Calculated properties

DFT-HSE06 gives CaSnN₂ [#122] a total magnetic moment per atom of 0.00 μB/atom.
r²SCAN+rVV10 gives KLaPdO₃ [#12] a total magnetic moment per atom of 0.00 μB/atom.
DFT-r2SCAN gives ScCoC₂ [#129] a total magnetic moment per atom of 0.00 μB/atom.
DFT-r2SCAN gives CuTlGa3 [P4/nmm] a total magnetic moment per atom of 0.00 μB/atom.
DFT-PBE predicts that Ti₂Re [#164] has a total magnetic moment per atom of 0.00 μB/atom.
r²SCAN+rVV10 predicts that Bi₄SnTe₇ [#164] has a total magnetic moment per atom of 0.00 μB/atom.
r²SCAN+rVV10 predicts that NbPdSi [#62] has a total magnetic moment per atom of 0.00 μB/atom.
DFT-r2SCAN gives CaZn [Cmcm] a total magnetic moment per atom of 0.00 μB/atom.
r²SCAN+rVV10 predicts that LiICl₂ [#166] has a total magnetic moment per atom of 0.00 μB/atom.
DFT-r2SCAN gives NaHfRuH₆ [#146] a total magnetic moment per atom of 0.00 μB/atom.
DFT-HSE06 gives Pb₃Zr₂TiO₉ [#156] a total magnetic moment per atom of 0.00 μB/atom.
r²SCAN+rVV10 gives AuGaO₃ [#51] a total magnetic moment per atom of 0.00 μB/atom.
r²SCAN+rVV10 gives nickel monophosphide [#61] a total magnetic moment per atom of 0.00 μB/atom.
DFT-r2SCAN predicts that HfZrO4 [P21/c] has a total magnetic moment per atom of 0.00 μB/atom.
DFT-HSE06 gives ilmenite-type lithium metaarsenate a total magnetic moment per atom of 0.00 μB/atom.
DFT-r2SCAN predicts that ScZrGaN [#186] has a total magnetic moment per atom of 0.00 μB/atom.
DFT-PBEsol predicts that CaMg6B2 [P3m1] has a total magnetic moment per atom of 0.00 μB/atom.
DFT-r2SCAN predicts that TiBe₂B₂ [#164] has a total magnetic moment per atom of 0.00 μB/atom.
r²SCAN+rVV10 gives HgInCl₄ [#2] a total magnetic moment per atom of 0.00 μB/atom.
DFT-r2SCAN gives Na5CuOTe2 [P4mm] a total magnetic moment per atom of 0.00 μB/atom.
DFT (LDA) gives strontium pyroniobate [#36] a total magnetic moment per atom of 0.00 μB/atom.
r²SCAN+rVV10 predicts that Ca₄IrN₃ [#38] has a total magnetic moment per atom of 0.00 μB/atom.
r²SCAN+rVV10 predicts that BiSc₂O₂ [#139] has a total magnetic moment per atom of 0.00 μB/atom.
DFT-HSE06 predicts that K₂MgTa₂O₇ [#166] has a total magnetic moment per atom of 0.00 μB/atom.